DFT results

Cr3Si-type Nb$_3$Si, at 6 GPa by PW91 => DOS near E$_F$ (about ±0.2 eV) 1.284 states/eV per atom